ordered Mg₀.₅Zn₀.₅GaAlTeSe₃ in C2
functional: r²SCAN+rVV10
total magnetic moment per atom: 0.00 μ_B/atom

α-BaZn2As2 in Pnma
functional: r²SCAN
crystallographic density Dx: 5.99 g/cc
energy relative to competing phases: -113 meV per atom
cohesive energy per atom: 2.98 eV atom⁻¹

Cs₂Cu₂SnSe₄ (cesium copper tin selenide) in Ibam
functional: r²SCAN+rVV10
crystallographic density Dx: 5.41 g/cc
energy relative to competing phases: 13 meV per atom
cohesive energy per atom: 3.46 eV atom⁻¹

Ta-Os compound Ta₄Os in I4/m, compare: mixture
functional: BEEF-vdW
formation energy calculated with the BEEF-vdW functional: -0.244 eV atom⁻¹
formation energy uncertainty from the BEEF-vdW ensemble: 0.015 eV atom⁻¹
spread in the energy relative to the mixture of competing phases: 39 meV per atom
fraction of ensemble samples in which its formation from the competing phases is energetically favourable: 40 %

InZn₃Cd₃MgLiS₉ in Pm, (001)-oriented surface
functional: r²SCAN+rVV10
ionization potential (semilocal DFT): 6.80 eV
electron affinity (semilocal DFT): 4.88 eV

LaCaSi₂Te₆ in R3
functional: r²SCAN+rVV10
volume: 33.9 Å³/atom

Co₁₆Nb₁₅TiGe₁₂Si₄ in R3m, (01-12)-oriented surface, no spin
functional: r²SCAN
surface energy per unit area: 2.67 J/m^2

GeSi₂C₃ in Cmc2₁
functional: HSE
computed minimum direct band gap: 3.23 eV
computed energy gap including spin-orbit interaction: 3.23 eV

W2Be17 in R-3m, (10-11) surface
functional: r²SCAN+rVV10
surface energy per unit area: 2.72 J/m^2

SrCa(O2)(OH)2 in P2/m, start: r²SCAN
functional: G0W0 from r²SCAN
lowest direct QP gap from one-shot GW starting from r2SCAN: 6.14 eV
Eg,dir − Eg (G0W0 on r2SCAN): 0.01 eV

Ga₂BeSiN₄ in Pc
functional: r²SCAN
bulk elastic modulus: 215 GPa

Ta₃V₄Sn₃C₅ (tantalum vanadium tin carbide) in R3m
functional: r²SCAN
formation energy from the elements: -0.43 eV atom⁻¹

TiTa2CN2 in P63/mmc
functional: r²SCAN
formation energy from the elements: -1.28 eV atom⁻¹

BaMg₂Cl₆ (barium magnesium chloride) in P-31m
functional: HSE
computed minimum direct band gap: 6.91 eV

rhombohedral molybdenum disulfide, neutral S vacancy defect (Vac_S), S-rich
functional: r²SCAN+rVV10
formation energy E_f: 3.06 eV

TaPd₃Te (tantalum palladium telluride) in Amm2, (001)-oriented surface
functional: RPBE
RPBE adsorption energy of H: 0.01 eV

Ag11Hg6InGe6S24 in P1
functional: r²SCANh
formation energy from the elements: -0.32 eV atom⁻¹

Ra4TiO6 in I4/mmm
functional: r²SCANh
volume: 18.8 Å³/atom

Tb₆IrI₁₀ (terbium iridium iodide) in P-1, (001)-oriented surface
functional: HSE06, as a correction to r²SCAN+rVV10
remark: 4f levels left out
ionization potential from the HSE06 hybrid functional: 4.30 eV
electron affinity χ calculated with HSE06: 3.84 eV

Ca-Ni compound CaNi in P6₃/mmc
functional: r²SCAN+rVV10
remark: the magnetic order is undecided
largest atomic magnetic moment: 0.14 Bohr magnetons
volume magnetization μ0M: 0.02 T
magnitude of the spin polarization at the Fermi level: 29 %
energy change from FM to the most stable non-FM ordering: 2 meV per magnetic atom

SnBaSeS in P2₁/c, (010)-oriented surface
functional: r²SCAN+rVV10
IP: 4.21 eV

Ta₅Au₄C₃ (tantalum gold carbide) in P-3m1
functional: r²SCAN
rigidity modulus: 75 GPa
Young's modulus (Y): 200 GPa

ZnBeO2 in Pna21, (110) surface
functional: r²SCAN
surface energy per unit area: 1.31 J/m^2

lead metastannate in R-3
functional: HSE06 with spin-orbit coupling where it matters, over all directions
electron band mass: 1.29 m₀

Ba₄LaB₃O₉Te in C222₁
functional: r²SCAN+rVV10
total magnetic moment per atom: 0.00 μ_B/atom

Mo₂Sc₃Bi₃Se₁₀S₃ in P312
functional: HSE06+D3
computed minimum direct band gap: 1.72 eV
computed energy gap including spin-orbit interaction: 0.93 eV
crystallographic density Dx: 6.30 g/cc
energy relative to competing phases: 99 meV per atom

Ba4Sr5Mn8TiO27 in R3m
functional: r²SCAN
total magnetic moment per atom: 0.00 μ_B/atom

CaRu2Ge2 in Fddd
functional: r²SCAN
total magnetic moment per atom: 0.00 μ_B/atom

TaTi₂P₆TeO₂₄ in R3
functional: r²SCANh
computed band gap: 2.35 eV

LiMoO₂ (lithium molybdenum oxide) in P-1
functional: r²SCAN
rigidity modulus: 104 GPa
Young's modulus (Y): 258 GPa

Pm₃₀CaN₃₀S in R-3
functional: r²SCAN
crystallographic density Dx: 7.74 g/cc

Ti10Hg7N6 in R3m
functional: GGA-PBEsol
computed band gap: 0.00 eV